Computed values

Compound	Space group	System	Theory	Result
bixbyite indium oxide	-	chlorine at an interstitial site (Cl_{i})	the study of a defect (r²SCAN, against HSE06's band edges)	ΔE_f of the defect at midgap under optimal growth conditions for its formation 4.62 eV; formation energy of interstitial Cl at mid-gap, referenced to elemental Cl 3.42 eV
Ba5Sc6O14 (barium scandium oxide)	Cmc2_1	chlorine at an interstitial site (Cl_{i})	the study of a defect (r²SCAN, against HSE06's band edges, with one trapped carrier's self-interaction removed)	ΔE_f of the defect at midgap under optimal growth conditions for its formation 0.56 eV; interstitial formation energy at mid-gap (elemental reference) -2.08 eV
Ag6O8SSi	I4_1/amd	germanium substituting for silicon (GeSi)	the study of a defect (r²SCAN, against HSE06's band edges)	ΔE_f of the defect at midgap under optimal growth conditions for its formation 0.12 eV; E_form (lowest-energy defect site, midgap E_F, growth conditions favouring the defect) 0.12 eV
AsP3Si2Zn2	C2	hydrogen at an interstitial site (H_{i})	the study of a defect (r²SCAN, against HSE06's band edges)	ΔE_f of the defect at midgap under optimal growth conditions for its formation 1.74 eV